Calculated properties

crystal  symmetry  system  functional  calculated E_gap [eV]
Nb8Co4SnSb3  No. 8  -3.6% (100) biaxial strain  r2SCAN  0.0
ordered Cs0.5K0.5CuC2  No. 123  +1.5% (001) biaxial strain  PBEsol  1.7
C20H8Cl4N2  No. 14  under 1 GPa  HSE06+D3(BJ)  0.9
Bi2Si3O9  No. 176  under 2 GPa  PBEsol  3.4
ScMn2Al4  No. 139  using the ScMn2Ga4 cell parameters  HISS  0.0
Ag7Pb3  No. 12  under 5 GPa  r2SCAN+SOC  0.0
ordered Sn0.25Ge0.75Se0.75Te0.25  No. 38  +1% (100) biaxial strain  r2SCAN0  1.1
TiNbNi2Cu2  No. 164  -  LDA  0.0